Computed values

At the r2SCAN+rVV10 with HSE06 band edges level, the H vacancy in C$_{9}$H$_{5}$CrNO$_{4}$ [P2$_{1}$/c, no. 14] (4e (0.47, 0.16, 0.99), μ$_{i}$ from equilibrium with the host's decomposition phases) shows a formation energy with Fermi level at valence band top (charge +1) of 0.77 eV, a formation energy with Fermi level at valence band top (charge 0) of 1.46 eV and a formation energy with Fermi level at valence band top (charge -1) of 4.08 eV.